DFT results

- rhombohedral GaNb₇O₁₂ in R3: r2SCAN ρ 5.68 g/cc, formation energy ΔE_cp relative to the most competing phases 35 meV atom⁻¹, cohesion energy 6.62 eV atom⁻¹